At the r2SCAN meta-GGA level, TaWGe2Si2 (C2) shows a mean distance from the Ta site to its 14 nearest neighbours of 2.903 Å. According to GGA-PBEsol, Ta2W3 (C2/m) has a mean distance from the Ta site to its 14 nearest neighbours of 2.953 Å. According to GGA-PBE, monoclinic TaTi<sub>2</sub>NiSi<sub>4</sub> (Pm, monoclinic) has a mean distance from the Ta site to its 14 nearest neighbours of 2.924 Å.